Crystal	Case	Theory	Remark	Closest-contact distance r_min from adsorbate H to surface H [Å]	Bader net charge of the adsorbate [e]
amorphous WO3 with 4.1 × 10¹⁴ OH/cm² (model of W native oxide)	H2 adsorbed, 1.46 nm² supercell	r2SCAN+rVV10	one patch of a glass that a learned potential made	2.03	0.01
pristine Ru(0001)	H2 adsorbed on a full inhibitor layer of 3-hexyne (bound by hexyne → C6H9* + ½ H2; 3.2 per nm²), 1.57 nm² supercell	r2SCAN+rVV10	-	2.63	0.00
a-SiO2 (4.1 OH/nm²)	Ge2H6 adsorbed, 1.45 nm² supercell	r2SCAN+rVV10	one patch of a glass that a learned potential made; the slab has a lower form	1.80	0.05
amorphous Si3N4 surface with 4.3 NH2 nm⁻² and 4.3 NH nm⁻²	tetrakis(dimethylamido)molybdenum adsorbed, 1.16 nm² supercell	r2SCAN+rVV10	one patch of a glass that a learned potential made; the reference surface relaxed to a lower form; the slab has a lower form	2.00	-0.01